First-principles data

r²SCAN gives a substitutional Ta impurity at the Al site in ordered In$_{0.5}$Al$_{0.5}$P (space group P$\bar{4}$m2) (remark: this charge state isn't settled) a Bader charge of the Ta atom (defect charge -1) of 1.30 e.

r²SCAN gives Ta at an interstitial site in Al$_{7}$BN$_{8}$ (space group Cm) (alloy with an ordered atomic arrangement) a Bader charge of the Ta atom (defect charge +5) of 2.56 e, a Bader charge of the Ta atom (defect charge 0) of 1.85 e, a Bader charge of the Ta atom (defect charge -1) of 1.82 e and a Bader charge of the Ta atom (defect charge -2) of 1.58 e.